According to r²SCAN+rVV10, ordered Mg0.5Hg0.5GeAs2 in No. 82 has a shear modulus of 30 GPa and a Young's modulus of 77 GPa.

According to r²SCAN+DMFT at 600 K with a fixed double counting, paramagnetic, CaFe4B4 in No. 86 has a paramagnet's gap by DMFT of 0.0 eV.

According to the relaxation of a second structure type (r²SCAN+rVV10), CsCdAs in No. 129 has a calculated change of the functional's gap to the half-Heusler form of -0.46 eV and a change of volume to the half-Heusler form of 12.8 %.

According to DFT (r2SCAN), the (3 2 1) facet of V6GeP in No. 200 has a surface energy of 2.61 J/m2.

According to diffusion Monte Carlo on cohesion (with LDA's fixed nodes, against r²SCAN), ordered BeSiAs1.5P0.5 in No. 5 has a correction by diffusion Monte Carlo to the cohesive energy of -0.10 eV per atom.

According to hybrid DFT (HSE06), GeMoO2 in No. 166 has a calculated band gap of 0.00 eV.

According to DFT (LDA), BaRuB in P4/nmm has a formation energy of -0.21 eV/atom.

According to r²SCAN+DMFT at 600 K with a fixed double counting, paramagnetic, VNiSi in No. 62 (double counting: fixed, bands: r2scan, kelvin: 600) has a paramagnet's gap by DMFT of 0.0 eV, a mass enhancement by DMFT of 1.36, an electronic heat capacity coefficient γ by DMFT, per formula unit of 7.3 mJ/(mol K²), a paramagnet's largest lasting local moment along one axis by DMFT of 0.35 μB and a largest instantaneous local moment along one axis by DMFT of 1.91 μB.